According to HSE06 at r2SCAN's lattice, a B–Be defect pair (B_Ga–Beᵢ) in hexagonal gallium(III) nitride (defect charge 0, near-Cs geometry, strictly C1) has a bond length B-N (the shortest at the defect) of 1.431 Å and a mean distance from Be to 2 N neighbours (for the defect's Be) of 1.650 Å.